{"formula": "HfSTe", "sg": "P3m1", "case": "sheet, 3 layers", "xc": "LDA", "remark": "doubtful", "E_vac − EF [eV]": 4.90}